crystal & space group & case & method & remark & result \\
\hline
In2Si2TeS5 & Cm, monoclinic & - & r²SCAN & - & theoretical band gap 1.52 eV \\
MgCdSc8Zr2 & I4/mmm, tetragonal & +0.8% biaxial strain in the (110) plane & AM05 & - & density of states within about 0.4 eV of the Fermi level 1.476 states/eV per atom \\
HfTiAu2 & P4mm, tetragonal & at 5 GPa & r²SCAN & - & density of states within about 0.2 eV of the Fermi level 0.474 states/eV per atom; mean Fermi velocity 4.692 10⁵ m/s \\
NaAsSe3 & C2/m, monoclinic & - & PBEsol & - & hole mass (harmonic mean over directions) 0.232 m_e; shear modulus (Hill average) 4.62 GPa; Young's modulus (Hill average) 13.00 GPa; Poisson's ratio (Hill average) 0.407; longitudinal speed of sound in a polycrystal 2.631 km/s \\
Br2ICl & C2/m, monoclinic & -1.5% biaxial strain in the (001) plane & HSE06+D3 & - & lowest optical phonon at the zone centre (negative if imaginary) -74.74 cm⁻¹ \\
Sc4TiVPd6 & C2/m, monoclinic & - & r²SCAN & doubtful & net moment 0.22 μB per atom \\
VFeCoSi & F-43m & - & vdW-DF-cx & - & volume 11.0 Å³ per atom \\
Hf2ZrVN4 & P-6m2, hexagonal & - & PET-MAD-S 1.6 (machine-learned potential) & without LO-TO splitting & top optical phonon 694 cm⁻¹ \\
SnBeSe2 & P6_3mc, hexagonal & - & r2SCAN+rVV10 & - & volume 23.5 Å³ per atom \\
Y3PS2 & P-3m1 & - & PBEsol & - & volume 20.9 Å³ per atom \\
InSbSSe2 & P3m1 & +4.5% shear strain between [11-20] and [1-100] & r2SCAN+D3(BJ) & - & mean distance to the nearest neighbour 2.678 Å; shortest distance from In to its first shell of neighbours 2.639 Å; longest distance from In to its first shell of neighbours 3.052 Å \\
MgZr3Cu2NiAl2 & Amm2, orthorhombic & - & PET-OMat-S (machine-learned potential) & - & energy of formation -0.37 eV per atom \\
LiHS & Ama2, orthorhombic & on the lattice of LiHSe & r²SCAN & without LO-TO splitting & top optical phonon 2661 cm⁻¹ \\
NaMoCl6 & R-3, rhombohedral & +1% uniaxial strain along [0001] & OFR2 & - & density of states within about 0.2 eV of the Fermi level 0.644 states/eV per atom; spin polarisation near the Fermi level 99.99 %; largest spin moment on one atom 0.893 μB; energy relative to the unstrained cell -0.121 meV/atom; uniaxial stress, positive in tension 0.264 GPa \\
SbRh3 & Pm-3m, cubic & +2.4% biaxial strain in the (001) plane, other dimensions held & r²SCAN & - & lowest optical phonon at the zone centre (negative if imaginary) 91.90 cm⁻¹ \\
Cd2HgSTe2 & Imm2, orthorhombic & - & GW (G0W0@HSE06) & - & theoretical smallest direct gap 1.081 eV \\
Ca2Ag3Au & R-3m, rhombohedral & - & PET-OMat-S (machine-learned potential) & - & elastic constant C44 12.89 GPa; Poisson's ratio (Hill average) 0.369; longitudinal speed of sound in a polycrystal 3.150 km/s; transverse speed of sound in a polycrystal 1.435 km/s; elastic Debye temperature 170.7 K \\
InCdBiBr4Cl2 & C2, monoclinic & - & PBEsol & - & volume 33.5 Å³ per atom \\
Ga3N2P & I-4m2, tetragonal & - & vdW-DF-cx & - & volume 14.0 Å³ per atom \\
SrPt5 & P6/mmm, hexagonal & - & LDA & - & energy of formation -0.52 eV per atom \\
IrSF & P3m1 & at 6 GPa & SevenNet-l3i5+D3(BJ) (machine-learned potential) & - & volume 14.9 Å³ per atom \\
Sn2TaSe4Te2 & C2/m & -1% biaxial strain in the (001) plane & optB86b-vdW & - & density of states within about 0.2 eV of the Fermi level 0.505 states/eV per atom \\
InAl3N3P & Pm, monoclinic & - & SevenNet-l3i5 (machine-learned potential) & - & energy of formation -0.74 eV per atom \\
In4AlP4As & Imm2, orthorhombic & +3% biaxial strain in the (010) plane, other dimensions held & r2SCANh & - & theoretical band gap 1.29 eV \\
NaGaSiO4 & I-4 & - & r²SCAN & - & energy of formation -2.52 eV per atom \\
IrAgCuAl & F-43m, cubic & - & PET-OMat-S (machine-learned potential) & - & energy of formation -0.22 eV per atom \\
PtNi3Si2 & P4mm, tetragonal & - & PBEsol & - & bulk modulus 221 GPa \\
CsRbTlInTe2 & Pm, monoclinic & - & r²SCAN & - & mean electronic relative permittivity 6.326; long-wavelength refractive index (mean over directions) 2.515 \\
CTiV & P-3m1 & 4 + 4 superlattice & TM & doubtful: the cell isn't fully relaxed & density of states within about 0.4 eV of the Fermi level 0.764 states/eV per atom \\
ZrNbN2 & Pmma, orthorhombic & - & r²SCAN & - & electron-phonon coupling constant λ 0.552; electrons' mean free path at 300 K 4.141 nm \\
Ti4RhCu3 & P4mm, tetragonal & - & vdW-DF-cx & - & density of states within about 0.2 eV of the Fermi level 0.662 states/eV per atom \\
ZrAuCu4 & F-43m & +1.6% biaxial strain in the (111) plane & r2SCAN+SOC & - & volume 14.0 Å³ per atom \\